Simulation summary

Within GGA-PBEsol, rhombohedral ordered GaAs0.75Sb0.25 in R3m (biaxially strained by -2.4% in the (0001) plane, cell otherwise fixed) is found to have a calculated bandgap of 0.00 eV. Measurements on GaAs0.75Sb0.25 (alloy, F-43m) find a band gap of 1.08 eV (film, 300 K, photoemission).
Within PBE+D3(BJ), wurtzite MgO in P63mc (-2.4% uniaxial strain along [1-100]) is found to have a calculated bandgap of 3.26 eV. In experiments on unstrained MgO (Fm-3m), the band gap is 8.0 eV (probably optical gap).
tetragonal As1 B2 Sb1 in P-4m2 (biaxially strained by +2% in the (001) plane, cell otherwise fixed) was studied in GGA-PBE, where its calculated bandgap equals 0.77 eV.
Within GGA-PBEsol, rhombohedral YSc3InN5 (yttrium scandium indium nitride) in R3m (biaxially strained by +3.6% in the (0001) plane, cell otherwise fixed) is found to have a calculated bandgap of 0.50 eV.
Within WC, MoRuSi in F-43m is found to have a calculated bandgap of 0.00 eV.
monoclinic Cu2CoSnSe4 (copper cobalt tin selenide) in C2 was studied in LDA, where its calculated bandgap equals 0.00 eV.
orthorhombic ordered Sr0.5Ca1.5ZnAs2 in Amm2 was studied in PBE0@PBE, where its calculated bandgap equals 1.71 eV.
Within HSE06@PBE, a free-standing 2D crystal of ZnSn5O6 (zinc tin oxide) is found to have a calculated bandgap of 3.53 eV.